Calculated properties

Q: What does AK13 give for Hf on the Sc site (site 3 of 3) in monoclinic Al2In3Sc3N8 [C2, No. 5] (1 out of 6)?
A: The computed max. energy gap near E_F is 2.368 eV and the computed ε(lowest unoccupied) − ε(highest occupied) is 0.000 eV.

Q: What does MACE-MPA-0 (machine-learned potential) give for trigonal CrCdTlCl6 [P312, No. 149]?
A: The C44 is 4.68 GPa, the Poisson's ratio (Voigt–Reuss–Hill average) is 0.312, the isotropic aggregate V_P is 2.521 km s⁻¹, the polycrystalline transverse sound velocity is 1.317 km s⁻¹ and the Debye temperature (elastic) is 140.4 K.

Task: estimate the PET-OMat-S+D3(BJ) (machine-learned potential) result for Mo4S6TeSe [P1].
Answer: B_0 55 GPa

Q: What does DFT (r2SCAN) give for a (100)-oriented surface of tetragonal ZnTe [P4_2/mnm, No. 136] (7.4 Å slab)?
A: The computed minimum direct band gap is 1.256 eV.
When bulk ZnTe (F-43m) is measured, the band gap is 2.3 eV (bulk).

Q: What does HISS give for a (10-11)-oriented surface of trigonal CoIr [P-3m1, No. 164] (6.6 Å slab)?
A: The net magnetization is 1.00 μB/atom.

Task: estimate the DFT (PBEsol) result for a (110)-oriented surface of orthorhombic NbK3Se2Te2 [Fmm2, No. 42] (8.1 Å slab).
Answer: VBM depth below vacuum 5.21 eV

Task: estimate the hybrid DFT (HSE06) result for a neutral Pt-on-Al antisite defect (next to 6 Al and 6 Cu) in rhombohedral Al3Cu3Pt [R3m, No. 160] (28-atom cell, chemical potentials of the pure elements) (remark: doubtful: it includes the strain energy of another functional's geometry).
Answer: formation enthalpy -1.43 eV

Task: estimate the hybrid DFT (HSE06) result for monoclinic Sn3Ba4Ge9 [Cm, No. 8] (remark: doubtful: it includes the strain energy of another functional's geometry).
Answer: ΔH_f -0.32 eV per atom

Task: estimate the DFT (r2SCAN) result for Pb on the Mg site (14-fold site) in tetragonal La4Mg3Ge [P4/mmm, No. 123] (1 out of 12).
Answer: DOS near E_F (about ±0.4 eV) 0.872 states/eV per atom

Task: estimate the DFT (PBEsol) result for a (11-20)-oriented surface of rhombohedral CoFe2Mn2 [R3m, No. 160] (7.3 Å slab) (remark: doubtful).
Answer: γ_surf 3.15 J/m^2

Q: What does optB86b-vdW give for a 2D slab of monoclinic AgSeO3 [P2_1/m, No. 11] (1 layer thick)?
A: The DOS near E_F (about ±0.2 eV) is 0.621 states/eV per atom.

Task: estimate the DFT (PBEsol) result for triclinic Ag2Cu2Pd7Ni [P1, No. 1].
Answer: ρ_calc 11.26 g/cc, mean NN distance 2.630 Å, a 4.720 Å, b lattice parameter 5.969 Å, cell length c 6.641 Å and average distance from Pd to its 12 nearest neighbors 2.717 Å

Task: estimate the PBEsol+D3 result for a neutral Se vacancy in a sheet of In2S2Se (periodic cell with 35 atoms).
Answer: WF 5.27 eV

Task: estimate the hybrid DFT (HSE06) result for Cd3Zn2S2Te3 [Imm2].
Answer: volume per atom 28.5 Å^3/atom

Q: What does DFT (PBEsol) give for BaCuSi [P213]?
A: The minimum optical phonon frequency ω_min at the Γ point (imaginary modes negative) is 63.72 cm⁻¹.

Task: estimate the r²SCAN+rVV10 result for a (11-20)-oriented surface of rhombohedral In4CdAs4Se [R3m, No. 160] (8.6 Å slab).
Answer: CBM depth below vacuum 4.07 eV

Q: What does DFT (r2SCAN) give for In on the Cd site in trigonal Cd2KCsSb2 [P-3m1, No. 164] (1 out of 8)?
A: The a is 4.880 Å, the cell length c is 11.10 Å, the average of the 3 shortest interatomic distances from the doping site is 2.885 Å and the relative change in volume per atom is 1.351 %.

Q: What does r²SCAN+rVV10 give for triclinic Ge7SbSSe6Te [P1, No. 1] (short dopant–dopant distance) (remark: doubtful: the reference from which the result counts may be unsound)?
A: The pair interaction energy (negative = attractive) is -0.269 eV.

Task: estimate the SevenNet-l3i5 (machine-learned potential) result for tetragonal Ni5Cr [P4/mmm, No. 123].
Answer: C44 103.9 GPa, Poisson's ratio (Voigt–Reuss–Hill average) 0.339, isotropic aggregate V_P 6.102 km s⁻¹, polycrystalline transverse sound velocity 3.012 km s⁻¹ and Debye temperature (elastic) 453.7 K

Q: What does DFT (PBEsol) give for the (100) surface of Lu2TlF7 [Cmmm] (10.3 Å film)?
A: The computed band gap is 5.29 eV.

Task: estimate the PET-OMat-S (machine-learned potential) result for monoclinic Li2MgSiSeS3 [Cm, No. 8].
Answer: B_0 42 GPa

Q: What does WC give for monoclinic FeVSc2O6 [P2_1/c, No. 14] (remark: doubtful: it includes the strain energy of another functional's geometry)?
A: The ΔH_f is -2.80 eV per atom.

Task: estimate the DFT (r2SCAN) result for a thin (010)-oriented layer of AlNiCa (~8 Å thick, indexed on the ordered crystal's axes).
Answer: DOS near E_F (about ±0.2 eV) 0.429 states/eV per atom

Task: estimate the DFT (r2SCAN) result for a neutral Nb-on-Mo antisite in Ti4NbMo3C4 [R3m] (24-atom cell).
Answer: average nearest-neighbor outward relaxation at the defect site 0.015 Å and largest host-atom relaxation distance 0.036 Å